Calculated properties

[DFT-r2SCAN] monoclinic Rb2HOCl in P21/m, monoclinic (remark: without LO-TO splitting): highest phonon wavenumber at q = 0 (without LO–TO splitting) = 3773 cm^-1
[DFT-PBEsol] LiSe8 in C2 (remark: without LO-TO splitting): highest phonon wavenumber at q = 0 (without LO–TO splitting) = 310 cm^-1
[DFT (LDA)] orthorhombic CuNb3 in Cmmm, orthorhombic (remark: without LO-TO splitting): highest phonon wavenumber at q = 0 (without LO–TO splitting) = 240 cm^-1
[HISS] cubic Ti3Si in Pm-3n, cubic (remark: without LO-TO splitting): highest phonon wavenumber at q = 0 (without LO–TO splitting) = 396 cm^-1
[DFT-r2SCAN] antiperovskite Mn4N in Pm-3m (remark: without LO-TO splitting): highest phonon wavenumber at q = 0 (without LO–TO splitting) = 568 cm^-1
[PET-OMat-S (machine-learned potential)] monoclinic AlGa2PAs2 in Cm, monoclinic (remark: without LO-TO splitting): highest phonon wavenumber at q = 0 (without LO–TO splitting) = 405 cm^-1
[HISS] B2 GaCo (remark: without LO-TO splitting): highest phonon wavenumber at q = 0 (without LO–TO splitting) = 250 cm^-1
[rVV10] trigonal SnSTe in P-3m1, trigonal (remark: without LO-TO splitting): highest phonon wavenumber at q = 0 (without LO–TO splitting) = 267 cm^-1
[DFT-r2SCAN] rhombohedral Al3CuNbTa in R3m, rhombohedral, -2% uniaxial strain along [1-100] (remark: without LO-TO splitting): highest phonon wavenumber at q = 0 (without LO–TO splitting) = 567 cm^-1
[DFT-PBEsol] TiAl in P4/mmm, on the lattice of MnAl (remark: without LO-TO splitting): highest phonon wavenumber at q = 0 (without LO–TO splitting) = 452 cm^-1
[DFT-HSE06] rhombohedral MoZn3O6 in R-3, rhombohedral (remark: without LO-TO splitting): highest phonon wavenumber at q = 0 (without LO–TO splitting) = 845 cm^-1
[MACE-MPA-0 (machine-learned potential)] rhombohedral Al6Si5 in R-3c, rhombohedral, -2.4% biaxial strain in the (0001) plane (remark: without LO-TO splitting): highest phonon wavenumber at q = 0 (without LO–TO splitting) = 389 cm^-1